Calculated properties

r²SCAN + spin-orbit coupling run on chalcopyrite AlCuSe₂ finished: undoped conductivity over relaxation time (900 K) = 0.00066 ×10¹⁸ per Ω m s
r2SCAN run on InSbSe [Cm, monoclinic] (remark: signs depend on the cell's orientation) finished: second-harmonic coefficient (d33) = 26.6 pm/V, second-harmonic coefficient (d31) = 19.4 pm/V, second-harmonic coefficient (d32) = -17.2 pm/V, second-harmonic coefficient (d13) = 13.4 pm/V, second-harmonic coefficient (d12) = -0.86 pm/V, second-harmonic coefficient (d11) = 0.79 pm/V